{"formula": "a free-standing (111) film of 6 cation layers cut from polar orthorhombic (Pca21) Hf0.5Zr0.5O2", "case": "polar axis c, Hf and Zr in alternate planes, with 1 × (OH⁻ added on the positive face and H⁺ added on the negative face), doped with 2 Y for Hf and 1 O vacancy per 45 Å² cell, dopants in the outermost cation layer at the polarization's negative face", "xc": "r²SCAN+rVV10", "remark": "not checked against measurements; includes a lasting rearrangement of the host", "average effective coordination number (ECN) of yttrium atoms": 5.8, "mean Y–ligand bond length [Å]": 2.273, "mean net atomic charge of Y from Bader analysis [e]": 2.24, "closest Y···Y contact distance [Å]": 3.54, "minimum Y–oxygen vacancy separation [Å]": 1.86, "mean bond-vector change far from the dopant atoms [Å]": 0.00}
{"formula": "Pca2_1 HfO2 (111) slab in vacuum (6 cation layers)", "case": "polarization ∥ c, OH⁻ on +P and H⁺ on −P, 1 of each per 45 Å² cell, with 2 Y_Hf and 1 O vacancy, dopants placed mid-slab", "xc": "r²SCAN+rVV10", "remark": "not checked against measurements", "average effective coordination number (ECN) of yttrium atoms": 7.75, "mean Y–ligand bond length [Å]": 2.346, "mean net atomic charge of Y from Bader analysis [e]": 2.26, "closest Y···Y contact distance [Å]": 3.54, "minimum Y–oxygen vacancy separation [Å]": 3.40, "mean bond-vector change far from the dopant atoms [Å]": 0.12}